DFT results

We ran r²SCAN on an O atom (bonded to 3 Ga; 3.68 Å from the defect) at an O vacancy with one H 3.9 Å away (charge -1; as H on metal; the missing O was bonded to 2 Ga and 1 Zn; the metals nearest to the vacant site are Zn at 1.2 Å, Ga at 1.8 Å, Ga at 2.2 Å, Zn at 3.1 Å and Zn at 3.6 Å) in a-In–Ga–Zn–O with cation ratio In:Ga:Zn = 1:3:2 (remark: not checked against measurements; a learned potential made the glass; metals trap two of the electrons, and in HSE06 such forms are almost never as stable as charge +1; includes a lasting rearrangement of the glass; without the cell's charged background, about 0.2 eV higher per unit of positive charge; with the core hole its sign may differ) and found that its O 1s XPS binding energy shift (initial-state approximation) referenced to the mean of all O sites in the defect-free film is 0.13 eV and its initial-state O 1s core-level shift (CLS) from the same atom's binding energy in the pristine structure is 0.19 eV.
We ran r2SCAN on HSE06 geometries on a Ca_Ga-Cl_O pair in monoclinic gallium oxide (charge +2, spin 1, on the Ga site with 4 O at a mean 1.84 Å and the O site with 3 Ga at a mean 1.91 Å, about C1 symmetry, nucleus: Ca with 6 O at 2.11 to 2.58 Å and 1 Cl at 2.60 Å, part of the defect, 2.18 Å from the atom with the most spin) (remark: the isotropic part lacks core polarization) and found that its isotropic hyperfine coupling constant a_iso of ⁴³Ca is -3.99 MHz and its anisotropic ⁴³Ca hyperfine constant b (A∥ = a + 2b) is -1.62 MHz.
We ran r²SCAN on an O atom (bonded to 2 In and 2 Zn at 1.94 to 2.20 Å) in a-In–Ga–Zn–O with cation ratio In:Ga:Zn = 1:1:4 (melt-quench model no. 5, without defects) (remark: such values missed their lab check; a learned potential made the glass) and found that its C_Q (e²qQ/h) of ¹⁷O is 3.37 MHz and its EFG tensor asymmetry is 0.54.
We ran r2SCAN+rVV10//rev-vdW-DF2 on Pt(CH3)2(CO)2 adsorbed on Pt(111) (remark: the same calculation in rev-vdW-DF2 missed its lab check on binding energies) and found that its adsorption Gibbs free energy ΔG_ads(T, p) at T = 200 °C and p = 10 Pa, harmonic approximation is -1.80 eV, its adsorption Gibbs free energy ΔG_ads(T, p) at T = 300 °C and p = 10 Pa, harmonic approximation is -1.51 eV and its adsorption Gibbs free energy ΔG_ads(T, p) at T = 400 °C and p = 10 Pa, harmonic approximation is -1.22 eV.
We ran r2SCAN on r2SCAN+rVV10 geometries on an unsupported w-AlN(0001) film (P6_3mc, 6 cation layers) (2 H⁺ on the negative surface balanced by as many OH⁻ on the positive surface, adsorbed in a 33 Å² (2×2) cell) (remark: not checked against measurements; unsure, as the film's gap is nearly or fully closed in r2SCAN+rVV10; includes the effect of the field from its faces' net charge; the bare film is only metastable) and found that its reaction energy relative to the bare film per pair of charges added to the surfaces, with uptake of H2O (negative if favorable) is -6.051 eV.
When Co (space group P63/mmc) (in shear on (11-22) along [11-2-3], other stresses relaxed) is calculated with GGA-PBEsol, the cell magnetic moment M_tot (2 atoms, 0% shear strain) is 3.14 μ_B, the cell magnetic moment M_tot (2 atoms, 1.4% shear strain) is 3.14 μ_B, the cell magnetic moment M_tot (2 atoms, 3.5% shear strain) is 3.14 μ_B, the cell magnetic moment M_tot (2 atoms, 7% shear strain) is 3.13 μ_B, the cell magnetic moment M_tot (2 atoms, 8.8% shear strain) is 3.14 μ_B and the cell magnetic moment M_tot (2 atoms, 10.5% shear strain) is 3.15 μ_B.
We ran r2SCAN+rVV10 on the reaction N-GaEt2* + NH3 + NH3 → N-GaEt(NH2)* + C2H6 + NH3 (co-reactant's ligand exchange; following N-H* + GaEt3 → N-GaEt2* + C2H6; the grafted Ga is bonded to one N and one NH2 of the surface) on β-Si3N4(0001) with 6.0 NH2 and 6.0 NH per nm² (1.50 nm² cell) and found that its saddle-point distance R(H···N) of the bond formed in the reaction is 1.02 angstrom, its saddle-point distance R(H···C) of the bond formed in the reaction is 1.40 angstrom, its saddle-point distance R(Ga···N) of the bond formed in the reaction is 1.89 angstrom, its transition-state N-H bond length, shorter of the two bonds broken is 1.35 angstrom, its transition-state N-H bond length, longer of the two bonds broken is 2.24 angstrom and its TS bond length of the scissile Ga-C bond is 2.23 angstrom.
We ran rev-vdW-DF2 on solid Mo(dmamp)2(NtBu)2 (molecular crystal, space group P-1, 2 formula units per primitive cell, hypothetical packing copied from the W analogue) and found that its lowest zone-center optical phonon frequency is 29 cm-1.
We ran DD-r2SCAN on Ca on Al's site next to interstitial Cu in α-Al2O3 (space group R-3c) (in its lowest form at each charge) (remark: the supercell may bias an open shell's anisotropy; not checked against measurements) and found that its change in formation energy per unit tensile biaxial strain in the (001) plane for charge state +1 with the Fermi level at the valence band maximum is -442 meV/%, its strain sensitivity of the defect formation energy under [100] uniaxial tensile stress, signed minimum over orientations (q = +1, Fermi level at VBM) is -164 meV/% and its upper limit over orientations of the formation energy vs. tensile strain slope, uniaxial stress along [100], charge +1, Fermi energy at the valence band edge is -144 meV/%.
We ran r2SCAN ΔSCF on HSE06+D3(BJ) geometries on an Al atom (bonded to 6 O at 1.81 to 2.08 Å; 2.0 Å from the defect's centre; 3.4 Å into the amorphous Al2O3 from the interface) at an O dangling bond (backed by one Al) (charge -1; 1.7 Å into the amorphous Al2O3 from the interface) in a stack of a-Al2O3-coated WSe2 monolayer (remark: atoms' shifts narrowly missed their lab check; one small model of the interface; includes a wider rearrangement of the stack; a bond of the stack has broken; the defect has rebonded away from its first site; the frozen core made Al's shifts 12% off in test molecules) and found that its Al 2p core-level shift (CLS) referenced to the same atom in the defect-free cell is -0.19 eV.
We ran optB88-vdW//rev-vdW-DF2 on the reaction Ir(CH2CHCH2)(CO)3(g) + HCHO(g) → Ir(s) + CH2CCH2(g) + 4 CO(g) + 3/2 H2(g) (remark: this method missed its lab check, putting depositions too far uphill) and found that its electronic energy of reaction is 3.52 eV, its thermodynamic driving force as ΔG of reaction at 200 °C, each gas at 1 bar is 0.06 eV, its thermodynamic driving force as ΔG of reaction at 300 °C, each gas at 1 bar is -0.56 eV and its thermodynamic driving force as ΔG of reaction at 400 °C, each gas at 1 bar is -1.17 eV.
When a Pt_Si-C_i pair in c-silicon (spin-polarized, total moment 1 μB at charge state +1 and 0 μB at charge state 0, not the lowest-energy structure but a metastable one at charge state +1) is calculated with DD-r2SCAN (remark: the same atoms are lower as another defect; the spin is unsure), the charge-state transition level (0/+1) referenced to the VBM is 0.15 eV and the charge-state transition level (0/+1) under the CBM is 1.00 eV.